Calculations on rock-salt caesium chloride (space group Fm-3m, no. 225) with PW91 yield a calculated band gap of 5.07 eV. Experiment gives CsCl (CsCl type, Pm-3m) a band gap of 8.3 eV (mostly low-temperature values). Calculations on CaCN2 (space group R-3m) with DFT (PBEsol) yield a calculated band gap of 3.53 eV.